Calculated properties

formula	space group	theory	remark	enthalpy of formation [eV atom⁻¹]	experiment
tetragonal Pd1 Ru1 Ti4	P4/mmm	r2SCAN meta-GGA	-	-0.5	-
orthorhombic Fe6 Ir1 Ru2	Immm	DFT (PBEsol)	doubtful	0.1	-
cubic Ba1 O6 Sn1 Sr1 Ti1	F-43m	r2SCAN meta-GGA	-	-3.0	-
trigonal Se8 Sn1 W3	P-3m1	r2SCAN+rVV10	-	-0.2	-
tetragonal Ca1 Ge2 Pt1 Zn1	I-4m2	r2SCAN meta-GGA	-	-0.6	-
tetragonal Ag1 Pd2 Zn1	P4/mmm	MACE-MPA-0 (machine-learned potential)	-	-0.4	-
tetragonal Mg1 Se5 Zn4	I-4	r2SCAN meta-GGA	-	-1.0	-
trigonal H1 Ni2	P-3m1	r2SCAN meta-GGA	-	0.0	NiH0.5 (alloy): formation enthalpy = -2.2 kJ/mol, or -0.0152 eV/atom (298 K, calorimetry)
trigonal Ag1 La10 Pb6 Zn1	P-31m	DFT-LDA	doubtful: it includes the strain energy of another functional's geometry	-0.5	-
tetragonal Hf4 Rh3 Zn1	I4/mmm	SevenNet-l3i5 (machine-learned potential)	-	-0.7	-
monoclinic Mo2 O9 Zn3	P21/m	HSE06 hybrid DFT	doubtful: it includes the strain energy of another functional's geometry	-1.8	-
monoclinic O6 Se2 Ti1	P21/c	DFT (PBEsol)	-	-1.6	-
Sr3SnGe2F18	R32	DFT (PBEsol)	-	-3.1	-
Pd4Cd2Ag3	Immm	MACE-MPA-0 (machine-learned potential)	-	-0.2	-
rhombohedral magnesium bismuthide	R-3c	MS-PBEl	doubtful: it includes the strain energy of another functional's geometry	-0.2	Mg3Bi2 (La2O3 type (D5_2), P-3m1): formation enthalpy = -155 kJ/mol (298 K)
monoclinic Bi2 Ir2 S1 Te1	P21	WC	doubtful: it includes the strain energy of another functional's geometry	-0.2	-
orthorhombic Al6 Co2 Rh1 Ru3	Cmmm	AM05	-	-0.7	-
monoclinic Pt2 Se5 Te3 Zr2	Pm	MS0	doubtful: it includes the strain energy of another functional's geometry	-0.9	-
monoclinic Fe1 Ge2 Nb1 Sc1	C2/m	HSE06 hybrid DFT	doubtful: it includes the strain energy of another functional's geometry	-0.3	-
orthorhombic Al6 Co2 Ni3 Ru1	Pmm2	DFT (PBEsol)	-	-0.7	-
triclinic Ca3 Sr7	P-1	HSE06 hybrid DFT	doubtful: it includes the strain energy of another functional's geometry	0.0	-
hexagonal silica	P6322	r2SCAN meta-GGA	-	-3.0	SiO2 (alpha, P3121): formation enthalpy = -910.94 kJ/mol (298 K)
monoclinic Al3 Ga1 Mg4 Se6 Te4	Cm	BEEF-vdW	-	-0.8	-
monoclinic Mo1 Nb1 Se4	C2/m	r2SCAN meta-GGA	doubtful: it includes the strain energy of another functional's geometry	-0.9	-
trigonal Ba5 O14 V5	P-3m1	DFT (PBEsol)	doubtful	-2.8	-
Ta4W2Mo3	P-3m1	HSE06 hybrid DFT	doubtful: it includes the strain energy of another functional's geometry	-0.2	-
cubic H8 Np1 Y3	Pm-3m	DFT-LDA	not the ground state	-0.7	-
trigonal C4 Mo2 Si1 Zr1	P3m1	DFT (PBEsol)	-	0.1	-
orthorhombic As1 Ga3 In1 P1 Sb2	I212121	HSE06 hybrid DFT	-	-0.3	-
monoclinic Al1 Ga1 In2 S2 Se1 Te1	Pm	HSE06 hybrid DFT	doubtful: it includes the strain energy of another functional's geometry	-0.5	-
hexagonal Co6 Ge4 Si1 Sn1	P6/mmm	DFT (PBEsol)	-	-0.3	-
orthorhombic Ag3 Au2	Fdd2	r2SCAN meta-GGA	-	0.0	-